DFT results

cubic CaCu6O8 [Fm-3m], Cl substituting for O, 1 in 32 by WC (remark: doubtful: it includes the strain energy of another functional's geometry) → substitutional energy 1.51 eV
Mg6RhIn2 [P31m], neutral Rh-on-In antisite, 54-atom cell by DFT-HSE06 → density of states N(E) averaged over approximately E_F ± 0.4 eV 0.324 states/eV per atom
tetragonal Cu2TlAlSe4 [I-4] by optB86b-vdW → computed largest gap near E_F 0.703 eV, computed E_gap (HOMO-LUMO) 0.000 eV
(010) monoclinic Bi3AsS3 surface [P21/m], 6.2 Å film by HISS → valence band maximum below the vacuum level 5.03 eV